Simulation summary

formula	symmetry	case	functional	remark	result
Tb0.5Lu0.5VO4	I4_1/amd, No. 141	disordered solid solution	HSE06	4f levels left out	Ec(k ≈ (0, 0, 0.2)) − E_VBM 4.64 eV
As2Te0.333Se2.667	C2/m, No. 12	disordered solid solution	HSE06	-	Ec(k ≈ (0.62, 0, −0.49)) − E_VBM 1.02 eV; Ec(k ≈ (0.26, 0, −0.47)) − E_VBM 1.04 eV; Ec(k ≈ (0.03, 0, 0.31)) − E_VBM 1.05 eV; Eg to the CB edge at the BZ-boundary k-point (1, 0, 0) 1.21 eV
Zn0.625Mg0.375GeP2	I-42d	random alloy	HSE06	-	Eg to the CB edge at the BZ-boundary k-point (0.5, 0.5, 0) 2.16 eV
Ti0.9Zr0.1S3	P21/m	random alloy	HSE06	-	Ec(k ≈ (0.22, 0, −0.02)) − E_VBM 1.42 eV; Eg to the CB edge at the BZ-boundary k-point (0.5, 0, −0.5) 1.48 eV; Eg to the CB edge at the BZ-boundary k-point (0.5, 0, 0) 1.57 eV
Cu2MgSiSe3S	Pmn2_1, No. 31	disordered solid solution	HSE06	-	Ec(k ≈ (0, 0, 0.39)) − E_VBM 2.66 eV
Sr0.3Ba2.7V2O8	R-3m	random alloy	HSE06	-	Ec(k ≈ (0.38, 0, 1.13)) − E_VBM 5.45 eV; energy gap to the conduction band edge at the Γ point 5.64 eV
Sr0.5Ba0.5MoO4	I4_1/a, No. 88	disordered solid solution	HSE06	-	Ec(k ≈ (0.38, 0.36, 1)) − E_VBM 5.59 eV
SrMo0.35W0.65O4	I4_1/a, No. 88	disordered solid solution	HSE06	-	Ec(k ≈ (0.36, 0.54, 0)) − E_VBM 5.65 eV
Zn0.5Mg0.5V2O6	C2/m, No. 12	disordered solid solution	HSE06	-	Eg to the CB edge at the BZ-boundary k-point (0.5, 0.5, 0) 4.00 eV; Ec(k ≈ (0.47, 0.36, 0.34)) − E_VBM 4.01 eV; Eg to the CB edge at the BZ-boundary k-point (0, 0, 0.5) 4.10 eV; Ec(k ≈ (0.83, 0, −0.24)) − E_VBM 4.32 eV
LiTa0.25Nb0.75O3	R3c, No. 161	disordered solid solution	HSE06	-	energy gap to the conduction band edge at the Γ point 5.10 eV; Ec(k ≈ (0, 0.12, 0.01)) − E_VBM 5.14 eV; Ec(k ≈ (0.26, 0.27, 0.64)) − E_VBM 5.14 eV; Eg to the CB edge at the BZ-boundary k-point (0, 0.5, 1) 5.18 eV; Ec(k ≈ (0.23, 0.13, 0.13)) − E_VBM 5.23 eV
Cu0.75Ag2.25PSe4	Pmn21	random alloy	HSE06	-	Ec(k ≈ (0, 0, 0.37)) − E_VBM 1.71 eV
LaRh0.75Lu0.25O3	Pnma, No. 62	disordered solid solution	HSE06	-	Ec(k ≈ (0.38, 0, 0.35)) − E_VBM 2.48 eV; Eg to the CB edge at the BZ-boundary k-point (0.5, 0, 0.5) 2.49 eV
Cu2CdGeTe2.5Se1.5	I-42m, No. 121	disordered solid solution	HSE06	-	Eg to the CB edge at the BZ-boundary k-point (0.5, 0.5, 0) 0.87 eV
ZnSi0.625Sn0.375P2	I-42d, No. 122	disordered solid solution	HSE06	-	Ec(k ≈ (0.07, 0, 1)) − E_VBM 1.98 eV
Y0.25In0.75TaO4	P2/c	random alloy	HSE06	-	Eg to the CB edge at the BZ-boundary k-point (0, 0.5, 0) 5.61 eV; energy gap to the conduction band edge at the Γ point 5.64 eV; Ec(k ≈ (0.28, 0.37, −0.37)) − E_VBM 5.74 eV; Ec(k ≈ (0.28, 0.48, −0.26)) − E_VBM 5.79 eV
Zn0.286Mg0.714V2O6	C2/m, No. 12	disordered solid solution	HSE06	-	Eg to the CB edge at the BZ-boundary k-point (0.5, 0.5, 0) 4.08 eV; Ec(k ≈ (0.47, 0.36, 0.34)) − E_VBM 4.09 eV; Eg to the CB edge at the BZ-boundary k-point (0, 0, 0.5) 4.18 eV; Ec(k ≈ (0.83, 0, −0.24)) − E_VBM 4.38 eV